Calculated properties

## the midpoint of the slip by 1/6[11-2] on (111) in a random fcc Ag0.833Mg0.167 alloy, without segregation
RPBE on r2SCAN geometries results
remark: not checked against measurements
generalized stacking fault energy: 77.9 mJ/m²

## midpoint of the 1/6[11-2](111) slip path in a random fcc Au0.917Ni0.083 alloy, in the absence of segregation
RPBE on r2SCAN geometries results
remark: not checked against measurements
generalized stacking fault energy: 75.2 mJ/m²

## midpoint of the 1/6[11-2](111) slip path in a random fcc Cu0.917Ni0.083 alloy, in the absence of segregation
r2SCAN results
remark: not checked against measurements
generalized stacking fault energy: 202 mJ/m²

## midpoint of the 1/6[11-2](111) slip path in a random fcc Cu0.75Pt0.25 alloy, in the absence of segregation
PBEsol on r2SCAN geometries results
remark: not checked against measurements
generalized stacking fault energy: 193 mJ/m²

## the midpoint of the slip by 1/6[11-2] on (111) in a random fcc Cu0.75Pd0.25 alloy, without segregation
r2SCAN results
remark: not checked against measurements
generalized stacking fault energy: 167 mJ/m²

## the midpoint of the slip by 1/6[11-2] on (111) in a random fcc Ir0.75Rh0.25 alloy, without segregation
PBEsol on r2SCAN geometries results
remark: not checked against measurements
generalized stacking fault energy: 675 mJ/m²

## body-centered cubic W0.75Re0.25 random alloy midway through 1/2[1-11] slip on the (110) plane, in the absence of segregation
RPBE on r2SCAN geometries results
remark: not checked against measurements
generalized stacking fault energy: 1283 mJ/m²

## midpoint of the 1/6[11-2](111) slip path in a random fcc Cu0.667Zn0.333 alloy, in the absence of segregation
RPBE on r2SCAN geometries results
remark: not checked against measurements
generalized stacking fault energy: 111 mJ/m²

## the midpoint of the slip by 1/6[11-2] on (111) in a random fcc Ir0.5Pt0.5 alloy, without segregation
PBEsol on r2SCAN geometries results
remark: not checked against measurements
generalized stacking fault energy: 443 mJ/m²

## midpoint of the 1/6[11-2](111) slip path in a random fcc Cu0.833Ni0.167 alloy, in the absence of segregation
PBEsol on r2SCAN geometries results
remark: not checked against measurements
generalized stacking fault energy: 216 mJ/m²

## midpoint of the 1/6[11-2](111) slip path in a random fcc Ir0.25Rh0.75 alloy, in the absence of segregation
PBEsol on r2SCAN geometries results
remark: not checked against measurements
generalized stacking fault energy: 574 mJ/m²

## the midpoint of the slip by 1/6[11-2] on (111) in a random fcc Ag0.75Mg0.25 alloy, without segregation
r2SCAN results
remark: not checked against measurements
generalized stacking fault energy: 90.3 mJ/m²

## GSF structure at u = ½ of 1/3[1-100] on the (0001) plane of hcp Ru0.833W0.167 (random alloy), in the absence of segregation
PBEsol on r2SCAN geometries results
remark: not checked against measurements
generalized stacking fault energy: 848 mJ/m²

## the midpoint of the slip by 1/6[11-2] on (111) in a random fcc Al0.833Zn0.167 alloy, without segregation
RPBE on r2SCAN geometries results
remark: not checked against measurements
generalized stacking fault energy: 139 mJ/m²

## midpoint of the 1/6[11-2](111) slip path in a random fcc Cu0.917In0.083 alloy, in the absence of segregation
RPBE on r2SCAN geometries results
remark: not checked against measurements
generalized stacking fault energy: 106 mJ/m²

## Ag [Fm-3m, cubic], midpoint of the 1/6[11-2](111) slip path, supercell of reduced length
RPBE on r2SCAN geometries results
remark: not checked against measurements
generalized stacking fault energy: 82.6 mJ/m²

## midpoint of the 1/6[11-2](111) slip path in a random fcc Ag0.833Zn0.167 alloy, in the absence of segregation
r2SCAN results
remark: not checked against measurements
generalized stacking fault energy: 88.8 mJ/m²